Computed values

Compound, Space group, Functional, Result
Be24Mg6Se25S5, "Pm, No. 6", HSE06, calculated least direct gap 2.17 eV
NbTlSe3, "P21/c, No. 14", HSE06, calculated least direct gap 0.67 eV
ZnGa4ON4, P63mc, HSE06, calculated least direct gap 2.64 eV; calculated band gap with spin-orbit coupling 2.63 eV
MgAg2SiTe4, "I-42m, No. 121", HSE06, calculated least direct gap 1.43 eV